Computed values

ordered Ta₀.₅Nb₀.₅WMo₄ (space group P1̄, triclinic), +2.4% biaxial strain parallel to (100) by BEEF-vdW → atomic volume 16.7 Å³/atom
ordered Mg₀.₂Cd₀.₂Zn₀.₆O (space group R3m, rhombohedral) by HSE06 hybrid DFT → calculated minimum direct band gap 2.007 eV
Co₂NbSi₂ (space group I4/mmm, tetragonal), in the Co₂HfSi₂ lattice by r2SCAN meta-GGA → lowest zone-centre optic mode frequency (negative when imaginary) 118.2 cm^-1
ordered Cd₀.₅Zn₀.₅Se₀.₇₅Te₀.₂₅ (space group R3m, rhombohedral) by Stillinger-Weber (force field) → atomic volume 26.6 Å³/atom
AgNiTe (space group F4̄3m, cubic), in the NiCuTe lattice by PBEsol+DMFT → calculated E_g 0.00 eV
tetragonal KN₃, uniaxial strain ε = -2% along [100] by DFT (PBEsol) → lowest zone-centre optic mode frequency (negative when imaginary) 94.48 cm^-1, average high-frequency dielectric constant 2.615, directionally averaged long-wavelength refractive index 1.617 [experiment: unstrained KN3 (I4/mcm): electronic permittivity 2.3]
ordered InSBr₀.₅I₀.₅ (space group Cm, monoclinic) by rVV10 → calculated E_g 1.11 eV
C₂LiS₂ (space group C2/m, monoclinic) by MACE-MPA-0 (machine-learned potential) (remark: without LO-TO splitting) → highest optical phonon frequency at Γ 1347 cm^-1